Calculated properties

- Zn₄TeS₃ (No. 215), against: ZnTe: G₀W₀@r²SCAN bandgap calculated with G0W0 2.64 eV
- Sn4TeSe3 (Pmn21): G₀W₀@r²SCAN bandgap calculated with G0W0 0.40 eV
- zinc-blende ZnS (F-43m): G₀W₀@r²SCAN bandgap calculated with G0W0 3.70 eV [experiment: band gap 3.54 eV (sphalerite, 298 K)]
- Sr₂MgTi₃O₉ (strontium magnesium titanium oxide) (No. 123): G₀W₀@r²SCAN bandgap calculated with G0W0 3.75 eV